Simulation summary

With HSE06 on r²SCAN+rVV10 geometries, we obtain for the polar Pca2₁ phase of ZrO2 with 3.12 cat.% Si and 3.12 cat.% Ti (stress-free, one quasi-random Zr30SiTiO64 cell, uniform polarization reversal through the tetragonal structure) (remark: not checked against measurements; the polar phase is strongly distorted) an energy barrier for polarization reversal of 20.2 meV per formula unit.
Calculations on an O atom (bonded to 2 Si at 1.71 to 1.72 Å and 1 Hf at 2.32 Å; 6.2 Å from the defect's centre; 1.4 Å into the amorphous SiO2 from the interface) at interstitial H (charge +1; 1.3 Å into the amorphous HfO2 from the interface) in a stack of amorphous HfO2/amorphous SiO2 heterostructure with r²SCAN ΔSCF on HSE06 geometries (remark: atoms' shifts narrowly missed their lab check; one small model of the interface; includes a wider rearrangement of the stack) yield a ΔEB(O 1s) relative to the same atom in the defect-free system of 0.29 eV.
Calculations on a N-on-P substitution complexed with a P antisite on the In site in InP (indium monophosphide) (charge 0, C3v symmetry, atom: the defect's N, with 3 In as neighbours) with r2SCAN (remark: further local modes may be missing) yield a highest local vibrational mode (LVM) frequency with only this atom allowed to move of 572 cm-1, a single-atom vibrational frequency along the axis of intermediate stiffness with all other atoms frozen of 572 cm-1 and a single-atom vibrational frequency in the softest direction with all other atoms frozen of 186 cm-1.
Calculations on an In atom (bonded to 6 O; 3.72 Å from the defect) at an O vacancy (charge 0; the missing O was bonded to 2 In and 1 Zn; nearest metals Zn at 1.7 Å, In at 2.1 Å, In at 2.5 Å, Zn at 2.7 Å and In at 3.0 Å) in amorphous In-Zn-O with In:Zn = 5:1 with r2SCAN (remark: not checked against measurements; a learned potential made the glass; it may ionize in a larger cell; with the core hole its sign may differ) yield an initial-state In 1s binding energy relative to the average for indium in the defect-free film of -0.07 eV and a change in the atom's initial-state In 1s binding energy on introducing the defect of 0.03 eV.
With r²SCAN on r²SCAN+rVV10 geometries, we obtain for reacted hexafluoroacetylacetone (enol) (split into C5HF4O2 (on Ti), 2 × F (on Ti) and H (on Ti)) on pristine Ti(0001) (coverage 0.84 per nm²) (remark: other products may be lower) a work function of the adsorbate-covered surface of 4.27 eV.
With r2SCAN, we obtain for Ga2O3 (gallium sesquioxide) (C2/m) (β-gallia-type structure, axes b < c < a, β = 104°, in uniaxial strain normal to (010), lateral lattice held) (remark: past the first instability in r2SCAN) a volume change at 9% tensile strain of 9.0 %, a volume change at 12% tensile strain of 12.0 %, a volume change at 15% tensile strain of 15.0 %, a volume change at 18% tensile strain of 18.0 %, a volume change at 21% tensile strain of 21.0 % and a volume change at 24% tensile strain of 24.0 %.
Calculations on Co(CO)3(NO) adsorbed on Si(111), with one H on each top Si atom (coverage 0.87 per nm², intact) with r²SCAN+rVV10 yield a net Bader charge of the adsorbate of -0.02 e and a vacuum level shift upon adsorption of 0.02 eV.
Calculations on the reaction Hf(NH3)CpCl3* → Hf(NH3)CpCl2* + Cl* on Hf/N-terminated HfN(100) with RPBE//rev-vdW-DF2 (remark: this method puts whole depositions too far uphill; an adsorbate's ring lies on the surface, and has nearly left its metal) yield a ΔEr (each adsorbed species calculated separately) of 0.28 eV.
With HSE06, we obtain for a Si dangling bond (backed by two Si and one Ge) with added H near the interface of nitrided SiO2 on Si0.75Ge0.25(110) strained to Si (0.7 Å into the Si0.75Ge0.25 from interface 1) (remark: one site in one model; shallow levels aren't counted; a lower structure may be missing) a stable charge from the valence band maximum to the conduction band minimum of Si0.75Ge0.25 of 0.00 e.
With HSE06 ΔSCF on r²SCAN+rVV10 geometries, we obtain for a surface Ti atom (bonded to 5 O, and to N of the adsorbate; 0.7 Å below the adsorbate-free surface's top heavy atom) beside intact adsorbed benzotriazole on TiO2(101) (anatase, clean surface) (coverage 0.86 per nm²) (remark: its lab check passed, but had no case like this; its calibration, in a metal, may not carry over; less sure, as electrons probably drifted into a level that the hole pulls down; less sure for a transition metal in a compound) a Ti 2p3/2 binding energy (referenced to the vacuum level of the adsorbate-free surface, calibrated to one measured line) of 463.67 eV.
Calculations on a Ga atom (bonded to 4 O at 1.81 to 1.86 Å) (the 2nd highest in coupling of 3 such) in amorphous In-Ga oxide (In:Ga = 3:1) (defect-free, quenched sample 7) with r2SCAN (remark: such values missed their lab check; a learned potential made the glass) yield a C_Q(⁷¹Ga) of -10.3 MHz and an electric field gradient asymmetry parameter of 0.62.
Calculations on an O atom (neighbours Ga at 1.88 Å (which has 4 O), Ga at 1.90 Å (4 O), Ga at 1.93 Å (4 O); 3.81 Å from the defect) at an O vacancy (charge +2; the missing O was bonded to 3 Ga; nearest metals Ga at 1.7 Å, Ga at 2.1 Å, Ga at 2.2 Å, Ga at 2.5 Å and Ga at 3.3 Å) in amorphous In-Ga-O with In:Ga = 1:5 with r²SCAN ΔSCF (remark: not checked against measurements; a learned potential made the glass; without the cell's charged background, about 0.2 eV higher per unit of positive charge) yield a ΔBE(O 1s) relative to the O mean in the defect-free film of 0.79 eV.
Calculations on an In vacancy near the interface of pseudomorphic In0.5Ga0.5As on InP(001) (2.2 Å into the In0.5Ga0.5As from interface 1, at a site bonded to 4 As) with HSE06 (remark: one site in one model; the defect moves or rebonds away from this site) yield a total spin magnetization in charge state +3 of 0.00 μ_B and a R_min(As-As) across the vacancy (charge +3) of 2.48 angstrom.
Calculations on β-Ga2O3 (C2/m) with substitutional Re_Ga at a concentration of 1.6×10²¹ cm⁻³ (4.17% of Ga sites) (periodic array of neutral dopants, site beside 6 O, at the undoped r2SCAN lattice, site symmetry m, no spin-orbit coupling) with LAK on r²SCAN geometries (remark: the same calculation in HSE06 missed its lab check; dopant states pin the Fermi level, so the carrier count is an estimate) yield a Burstein–Moss shift of the undoped host at the same electron concentration in the rigid-band approximation of 0.540 eV, an optical effective mass of the undoped host in the rigid-band approximation at the same electron concentration of 0.347 m0 and a bare plasma frequency ωp of the pristine host under rigid-band n-type doping to the same carrier density of 1.09 eV.
Calculations on a lone Ti ad-atom on Rh(110) with PBEsol (remark: the same calculation in r2SCAN+rVV10 missed its lab check on barriers; the adatom is metastable, as it's lower once it enters or rearranges the surface) yield a lowest hopping diffusion barrier of 0.085 eV, a surface migration energy by the hopping mechanism, second easiest direction of 1.246 eV and an exchange-mechanism migration barrier of the adatom at the surface of 0.344 eV.
Calculations on CHNH2 adsorbed on the (110) facet of Mo5Si3 with Si as the terminating layer with optB88-vdW//rev-vdW-DF2 (remark: the same calculation in rev-vdW-DF2 missed its lab check) yield a formation energy (gas-phase references: CH4, NH3, H2) of 0.78 eV.
With r²SCAN+rVV10, we obtain for the reaction Al* + F* + H2O(g) → Al(OH)* + HF(g) at a top Al atom (originally bonded to 5 F) on α-AlF3(01-12) at its fivefold site (1.92 nm² cell) (remark: not checked against measurements) a reaction energy ΔE for taking up the ligand of 0.09 eV.
Calculations on the band of the symmetric C-H stretch of CH3 bonded to Si (2 modes per cell) at the reacting site before the step O-H* + SiMe3(NMe2) → O-SiMe3* + HNMe2 on alpha-cristobalite SiO2(101) with mixed OSiMe3/OH termination (2.4 and 2.4 groups/nm², respectively) (1.6 nm² cell) with r²SCAN+rVV10 (remark: such values missed their lab check in r2SCAN+rVV10; one of several forms of this termination) yield an intensity-weighted ⟨ν̃_harm⟩ of 3015 cm-1, a band position with Morse anharmonic correction of 2889 cm-1 and a harmonic band position after H → D exchange of 2167 cm-1.
Calculations on the gas-phase DI process e⁻ + V(NCO)4 → 2e⁻ + V(NCO)3⁺ + NCO with ωB97M-V//ωB97X-D3(BJ) (remark: not checked against measurements) yield a thermodynamic threshold (T = 0 K) of 11.79 eV.
Calculations on the reaction Si-C + HCl → Si-Cl + H-C of one molecule with one Si-C bond in non-crystalline SiC hydrogenated to 42 at.% H (cell formula Si40C44H60) (at one 1.88 Å bond picked for a low transition state, with the attacked Si bonded to 3 C and 1 Si, and the leaving C to 2 H and 2 Si at angles of 111°, 111° and 112° to the bond, with the molecule beside it, before it reacts) with r²SCAN+rVV10 (remark: the glass is a bond-switching model) yield an interatomic distance from the attacked Si center to the leaving-group C of 1.88 angstrom, a separation between the Si under attack and the incoming molecule's Cl of 4.03 angstrom, a Cl–H distance (Cl from the molecule, H the transferred atom) of 1.31 angstrom and an internuclear distance r from the migrating H to the leaving-group C of 3.50 angstrom.
With PBE0-D3(BJ)//ωB97X-D3(BJ), we obtain for the product complex of the gas-phase reaction MoO2Br2 + Si(NH2)3 → MoOBr2 + Si(O)(NH2)3 (doublet; second reactant: a molecular model of a K centre, which is a threefold Si with an unpaired electron; surface modeled: silicon nitride) (remark: not checked against measurements) a relative enthalpy at 298 K (vs. separated reactants) of -357.3 kJ/mol.
With r²SCAN+rVV10, we obtain for the ligand transfer F* + SiBr4 → Br* + SiFBr3, which hands Br to a top Zr atom (originally bonded to 6 F) on ZrF4 (β polymorph), (100) surface (1.54 nm² cell) a ZPVE correction to the activation barrier from the adsorbed state of 0.00 eV, a change in zero-point energy from the separated reactants to the transition state of 0.02 eV and a zero-point energy contribution to the adsorption energy prior to reaction of 0.02 eV.
With r2SCAN, we obtain for an α-In2Se3-type monolayer of Al2SSe2 (S-Al-Se-Al-Se from the bottom) (the polar form is the one with its fourfold metal below, in a form with sixfold metals and the middle anion centred (AbCaB), on its own relaxed lattice) (remark: not checked against measurements) a total energy minus that of the polar structure of 206.61 meV per 5-atom cell.
Calculations on (111) cleavage through a layer of substitutional Mg on Ir sites in Ir (iridium) (Fm-3m) (3.91 Mg per nm² or 1 per 4 primitive cells of the plane, neutral cell, cut between atomic planes 2.22 Å apart) with r2SCAN (remark: not checked against measurements) yield an energy per unit cross-sectional area to cleave into two relaxed surfaces of 4.87 J/m^2.